* C1 Mo1 (space group P-6m2), vacancy-mediated migration of Ir, replacing molybdenum, with a molybdenum-site vacancy as its partner: RPBE on r2SCAN geometries (remark: the same calculation in r2SCAN missed its lab check) activation energy of diffusion at a fixed vacancy concentration 2.88 eV
* Ru1 Ti1 (space group Pm-3m), vacancy-mediated migration of Sb, replacing titanium, with a titanium-site vacancy as its partner: optB86b-vdW on r2SCAN geometries (remark: the same calculation in r2SCAN missed its lab check) activation energy of diffusion at a fixed vacancy concentration 2.45 eV
* Mo1 N1 (space group Pnma), vacancy-mediated migration of Ta, Mo-site substitution plus Mo vacancy, b < c < a cell convention: PBEsol on r2SCAN geometries (remark: the same calculation in r2SCAN missed its lab check; the perfect host can distort, which makes this less sure; a lower path may be missing) activation energy of diffusion at a fixed vacancy concentration 3.03 eV
* ScAl (space group Pm-3m), Y migration by the vacancy mechanism, starting from Y on Al's site and a vacancy of Al, whose lowest pair has Y moved to Sc's site: DFT (r2SCAN) (remark: this method missed its lab check; the whole cell distorts, so it may depend on the cell's size; an upper bound) activation energy of diffusion at a fixed vacancy concentration 2.53 eV
* Al3 Ru2 (space group I4/mmm), vacancy-mediated migration of Cr, replacing ruthenium, with a ruthenium-site vacancy as its partner: optB86b-vdW on r2SCAN geometries (remark: the same calculation in r2SCAN missed its lab check; an upper bound) activation energy of diffusion at a fixed vacancy concentration 2.97 eV
* N1 Ta1 (space group P-6m2), vacancy-mediated migration of Be, replacing tantalum, with a tantalum-site vacancy as its partner: DFT (r2SCAN) (remark: this method missed its lab check; a structure wasn't relaxed in its final electronic state) activation energy of diffusion at a fixed vacancy concentration 1.60 eV
* Al1 N2 Ti1 (space group I41/amd), vacancy-mediated migration of In, ordered alloy, substitutional on the N site, paired with a N vacancy: optB86b-vdW on r2SCAN geometries (remark: the same calculation in r2SCAN missed its lab check; an upper bound) activation energy of diffusion at a fixed vacancy concentration 1.95 eV
* Ta2N (space group P-31m), Ca migration by the vacancy mechanism, on Ta's site, paired with a vacancy of Ta: PBEsol on r2SCAN geometries (remark: the same calculation in r2SCAN missed its lab check) activation energy of diffusion at a fixed vacancy concentration 3.68 eV